rhombohedral Al4C3 (space group R-3m); DFT-r2SCAN; electronic dielectric permittivity εel (r2SCAN meta-GGA): 7.23
Zn3ScN3 (space group P63/mmc); DFT-r2SCAN; electronic dielectric permittivity εel (r2SCAN meta-GGA): 7.70
Li2AcInSe4 (space group I-42m); DFT-r2SCAN; electronic dielectric permittivity εel (r2SCAN meta-GGA): 6.12
ZnIn4As4Te (space group Cc); DFT-r2SCAN; electronic dielectric permittivity εel (r2SCAN meta-GGA): 11.45
HfSn2S6 (space group P-31m); DFT-r2SCAN; electronic dielectric permittivity εel (r2SCAN meta-GGA): 7.12
Tl2LaCl5 (space group Pnma); DFT-r2SCAN; electronic dielectric permittivity εel (r2SCAN meta-GGA): 3.92
Bi2MgO6 (space group P42/mnm); DFT-r2SCAN; electronic dielectric permittivity εel (r2SCAN meta-GGA): 6.02
Sr4Ti3GeO12 (space group P4/m); DFT-r2SCAN; electronic dielectric permittivity εel (r2SCAN meta-GGA): 5.18
Tl3Ga9O2S13 (space group P-6); DFT-r2SCAN; electronic dielectric permittivity εel (r2SCAN meta-GGA): 5.50
Mo3S8 (space group P3m1); DFT-r2SCAN; electronic dielectric permittivity εel (r2SCAN meta-GGA): 7.94
Na6Sr4TaSbO12 (space group F222); DFT-r2SCAN; electronic dielectric permittivity εel (r2SCAN meta-GGA): 3.35
MgHg3S4 (space group I-42m); DFT-r2SCAN; electronic dielectric permittivity εel (r2SCAN meta-GGA): 7.12